DFT-r2SCAN run on SrCu2Al2 (P4/nmm) finished: avg. Bader charge (Sr) = 1.35 e, avg. Bader charge (Cu) = -1.54 e, avg. Bader charge (Al) = 0.86 e
DFT-r2SCAN run on Tb3Ag3Ga8 (Immm) finished: avg. Bader charge (Tb) = 1.50 e, avg. Bader charge (Ag) = -0.43 e, avg. Bader charge (Ga) = -0.40 e
r2SCAN+rVV10 run on Ba2Au4SnBi3 (P-4m2) finished: avg. Bader charge (Ba) = 1.33 e, avg. Bader charge (Au) = -0.82 e, avg. Bader charge (Sn) = 0.25 e, avg. Bader charge (Bi) = 0.12 e
r2SCAN+rVV10 run on Tl3ScS3 (P2_1/m) finished: avg. Bader charge (Tl) = 0.53 e, avg. Bader charge (Sc) = 1.87 e, avg. Bader charge (S) = -1.15 e
r2SCAN+rVV10 run on C14H16O (P-1) finished: avg. Bader charge (C) = 0.06 e, avg. Bader charge (H) = 0.02 e, avg. Bader charge (O) = -1.20 e
DFT-r2SCAN run on Y13In2 (P-1) finished: avg. Bader charge (Y) = 0.37 e, avg. Bader charge (In) = -2.37 e
DFT-r2SCAN run on Ti4Rh3Pd (Pmma) finished: avg. Bader charge (Ti) = 1.41 e, avg. Bader charge (Rh) = -1.46 e, avg. Bader charge (Pd) = -1.27 e
r2SCAN+rVV10 run on La4SnBiTe2 (P2/m) finished: avg. Bader charge (La) = 1.54 e, avg. Bader charge (Sn) = -1.80 e, avg. Bader charge (Bi) = -1.60 e, avg. Bader charge (Te) = -1.37 e
DFT-r2SCAN run on SrI2·H2O (Pnma) finished: avg. Bader charge (Sr) = 1.61 e, avg. Bader charge (O) = -1.28 e, avg. Bader charge (H) = 0.61 e, avg. Bader charge (I) = -0.77 e
DFT-r2SCAN run on Au2Ga2Al (P6_3/mmc) finished: avg. Bader charge (Au) = -1.43 e, avg. Bader charge (Ga) = 0.56 e, avg. Bader charge (Al) = 1.73 e
DFT-r2SCAN run on silver subfluoride (Ag2F) (P-3m1) finished: avg. Bader charge (Ag) = 0.37 e, avg. Bader charge (F) = -0.75 e
r2SCAN+U run on Li3Fe(CO3)(PO4) (P2_1/m) finished: avg. Bader charge (Li) = 0.91 e, avg. Bader charge (Fe) = 1.51 e, avg. Bader charge (C) = 2.35 e, avg. Bader charge (P) = 3.87 e, avg. Bader charge (O) = -1.50 e
r2SCAN+rVV10 run on CsLaZnSe3 (Cmcm) finished: avg. Bader charge (Cs) = 0.81 e, avg. Bader charge (La) = 1.85 e, avg. Bader charge (Zn) = 0.72 e, avg. Bader charge (Se) = -1.13 e
DFT-r2SCAN run on Cm2O2Se (P-3m1) finished: average QTAIM charge on Cm = 1.98 e, avg. Bader charge (O) = -1.35 e, avg. Bader charge (Se) = -1.26 e
DFT-r2SCAN run on Y4Ni2Zn3 (P2/m) finished: avg. Bader charge (Y) = 1.48 e, avg. Bader charge (Ni) = -1.25 e, avg. Bader charge (Zn) = -1.14 e
DFT-r2SCAN run on Mg2ZnAl3 (R-3m) finished: avg. Bader charge (Mg) = 1.54 e, avg. Bader charge (Zn) = -1.42 e, avg. Bader charge (Al) = -0.55 e
DFT-r2SCAN run on Hf4MoPd (P4/mmm) finished: avg. Bader charge (Hf) = 0.69 e, avg. Bader charge (Mo) = -1.19 e, avg. Bader charge (Pd) = -1.58 e
r2SCAN+rVV10 run on N2S3Cl2 (thiodithiazyl dichloride) (P2_1) finished: avg. Bader charge (N) = -1.46 e, avg. Bader charge (S) = 1.28 e, avg. Bader charge (Cl) = -0.46 e
r2SCAN+rVV10 run on AlPSe4 (P222) finished: avg. Bader charge (Al) = 2.24 e, avg. Bader charge (P) = 0.52 e, avg. Bader charge (Se) = -0.69 e
r2SCAN+rVV10 run on Bi3SeS3 (P2_1/m) finished: avg. Bader charge (Bi) = 1.16 e, avg. Bader charge (Se) = -0.81 e, avg. Bader charge (S) = -0.89 e
DFT-r2SCAN run on Cu3Au4Ga (Cmmm) finished: avg. Bader charge (Cu) = 0.23 e, avg. Bader charge (Au) = -0.27 e, avg. Bader charge (Ga) = 0.37 e
DFT-r2SCAN run on Nb2VFe3 (R-3m) finished: avg. Bader charge (Nb) = 0.70 e, avg. Bader charge (V) = 0.44 e, avg. Bader charge (Fe) = -0.61 e
DFT-r2SCAN run on SrHg (Pm-3m) finished: avg. Bader charge (Sr) = 1.31 e, avg. Bader charge (Hg) = -1.31 e
DFT-r2SCAN run on La2MgCu (P4/mmm) finished: avg. Bader charge (La) = 0.92 e, avg. Bader charge (Mg) = -0.46 e, avg. Bader charge (Cu) = -1.39 e